Formula & Symmetry & Case & Theory & Remark & Formation energy per atom [eV/atom] \\
\hline
Ge$_{2}$BiSbS$_{5}$ & No. 160 & - & rev-vdW-DF2 & - & -0.3 \\
Au$_{2}$GaAl$_{3}$ & No. 47 & - & PBEsol & doubtful: it includes the strain energy of another functional's geometry & -0.1 \\
SnSi$_{3}$O$_{8}$ & No. 71 & - & PBEsol & doubtful: it includes the strain energy of another functional's geometry & -2.4 \\
Pd$_{2}$GeSi & No. 123 & - & PBE & doubtful: it includes the strain energy of another functional's geometry & -0.3 \\
PtCoO2 & R-3m & - & PBEsol & - & -0.9 \\
Bi$_{3}$SbS$_{6}$ & - & 2D sheet & PBE+D3(BJ) & - & -0.4 \\
Hf$_{3}$PtSi$_{4}$ & No. 6 & - & r2SCAN & doubtful: it includes the strain energy of another functional's geometry & -0.6 \\
GaAlN$_{2}$ & No. 12 & - & PBEsol & - & -0.7 \\
AlB$_{3}$N$_{2}$P$_{2}$ & No. 8 & - & PBE+D3(BJ) & - & -0.3 \\
Co3RuGeSi3 & R3 & - & SevenNet-l3i5 (machine-learned potential) & - & -0.5 \\
Sn$_{5}$Ge$_{7}$Si$_{4}$ & No. 156 & - & PBEsol & - & 0.1 \\
KLiTa$_{2}$O$_{6}$ & No. 5 & - & PBE & doubtful: it includes the strain energy of another functional's geometry & -2.6 \\
PdCu$_{5}$Sn$_{6}$ & No. 164 & - & r2SCAN & - & -0.1 \\
Sn$_{5}$Ge$_{11}$ & No. 6 & - & PET-OMat-S (machine-learned potential) & - & 0.1 \\
AlInN$_{2}$ & No. 123 & - & PBEsol & - & -0.3 \\
BaPbRu$_{2}$O$_{6}$ & No. 125 & - & SevenNet-l3i5 (machine-learned potential) & - & -1.3 \\